We ran PBEsol+DMFT at 600 K with a fixed double counting on TaCoP (Pnma) (double counting: fixed, kelvin: 600) and found that its magnetic-ion contribution to the states at the poorer edge of the DMFT gap (0 if there is no gap or a wide band sets it) is 0.0 %.
We ran PBEsol+DMFT at 600 K with a fixed double counting on MgCoNi (Imma) (double counting: fixed, kelvin: 600) and found that its magnetic-ion contribution to the states at the poorer edge of the DMFT gap (0 if there is no gap or a wide band sets it) is 0.0 %.
When BaMnO2 (P3_121) (double counting: following, kelvin: 600) is calculated with PBEsol+DMFT at 600 K, the magnetic-ion contribution to the states at the poorer edge of the DMFT gap (0 if there is no gap or a wide band sets it) is 8 % and the DMFT average long-lived local moment per Mn atom is 4.7 Bohr magnetons.
When MnSiF6 (P6_3/m) (double counting: following, kelvin: 600) is calculated with PBEsol+DMFT at 600 K, the magnetic-ion contribution to the states at the poorer edge of the DMFT gap (0 if there is no gap or a wide band sets it) is 0.0 %.